Formula	Functional	Remark	Rate constant k_ex(25 °C) per path for exchange with a surface atom [s⁻¹]	Rate constant k_ex(100 °C) per path for exchange with a surface atom [s⁻¹]	Rate constant k_ex(250 °C) per path for exchange with a surface atom [s⁻¹]	Rate constant k_ex(400 °C) per path for exchange with a surface atom [s⁻¹]
isolated Zn adatom on Rh(110)	transition-state theory on r2SCAN+rVV10 with PBEsol's prefactor	this method missed its lab check on barriers; the slab's magnetism may be an artefact; the prefactor is assumed, and may be tenfold off	1.5	420	250000	8.9e+06